DFT results

compound, case, theory, remark, result
"thermal ALD of Rh on Rh(211) from [RhCl(PF3)2]2, then B2H6", "doses: 10 Pa for 2 s then 100 Pa for 10 s, with 5 s purges", a mean-field microkinetic model on rev-vdW-DF2 (worse than guessing on published processes), "this model missed its lab check; every site acts as a step edge in the model; saturation is unsure, as dense layers rebuild the surface; unlimited, CVD-like growth from an endless supply of gas", net Rh growth per cycle (100 °C) 60 atoms/nm²
"thermal RhSi ALD (first pulse: [RhCl(CO)2]2, second pulse: SiH2Cl2, substrate: Si-terminated RhSi(011), prototype: MnP, axes: b < a < c)", "doses: 10 Pa for 2 s then 100 Pa for 10 s, with 5 s purges", a mean-field microkinetic model on rev-vdW-DF2 (worse than guessing on published processes), "this model missed its lab check; growth from the precursor alone may be false; the model has no sink for the precursor's carbon, so any that stays limits growth; some by-products' volatility is assumed; saturation is unsure, as dense layers rebuild the surface; no growth of RhSi; that may be false, as this functional puts deposition too far uphill; the cycles swing, perhaps falsely, and their mean is taken", net Rh growth per cycle (100 °C) 0.11 atoms/nm²; net Si growth per cycle (100 °C) 0.027 atoms/nm²